{"compound": "hexagonal SrHOF", "space_group": "P63mc, no. 186", "method": "PBEsol+D3", "remark": "doubtful", "directional harmonic mean hole mass ⟨1/m_h*⟩⁻¹ [m_e]": 6.789}
{"compound": "Au2CdSiS2Se2", "space_group": "C2", "method": "DFT-r2SCAN", "remark": "doubtful", "directional harmonic mean hole mass ⟨1/m_h*⟩⁻¹ [m_e]": 0.913}